[r2SCAN, with independent particles] MgV₂O₅ (Cmcm), gap: own, wavelength: 248, period: 100, width: 30, height: 150: index of refraction of the film at 248 nm = 2.68, 248 nm k value of the film = 0.55
[r2SCAN+rVV10] TiNb₂C₃ (P3̄m1): compression modulus = 299 GPa
[r²SCAN] BaRuO4 (I41/a): density ρ = 5.01 g cm⁻³, energy relative to competing phases = 8 meV/atom, cohesive energy per atom = 5.09 eV per atom
[r2SCAN+U] Ni₄V₂O₉ (P3̄c1): compression modulus = 197 GPa